DFT results

CaCd2P2 [P-3m1], +1.6% uniaxial strain along [11-20], other dimensions held by MACE-MPA-0 (machine-learned potential) → energy relative to the unstrained cell 1.892 meV/atom, uniaxial stress, positive in tension 1.621 GPa